Computed values

Crystal	Space group	Method	Static dielectric constant
Na$_{2}$LiN$_{9}$	C2/m, #12	DFT (PBEsol)	8
KNaS	P4/nmm	DFT (PBEsol)	9